An iron interstitial (Fe_{i}) in tetragonal GaAlSb2 [P-4m2, tetragonal] was studied in the study of a defect (r2SCAN+rVV10, against HSE06's band edges), where its defect's formation energy in mid-gap, under the growth that favours it equals 2.32 eV and its interstitial's formation energy in mid-gap, from its element equals 2.23 eV.
Within hybrid DFT (HSE06), rhombohedral CdAl4Sb4S [R3m, rhombohedral] is found to have a net magnetic moment of 0.00 μB per atom.
Within the study of doping limits (r2SCAN+rVV10, against HSE06's band edges), orthorhombic BiScSe3 [Pnma, orthorhombic] is found to have a p-type doping limit above the valence-band top of -0.06 eV and a n-type doping limit below the conduction-band bottom of 0.08 eV.
monoclinic ZnGeAsP [Cc, monoclinic] was studied in r2SCAN+rVV10, where its volume equals 20.9 Å³ per atom.